Calculated properties

cubic boron arsenide (F-43m), Ge substitutional on B (Ge_B), charge +1
functional: DFT-HSE06
remark: from a small supercell, whose images affect the defect strongly
distance from Ge to As (the 4 nearest As): 2.31 Å
stretching force constant between Ge and As (the 4 nearest As): 13.2 eV/Å²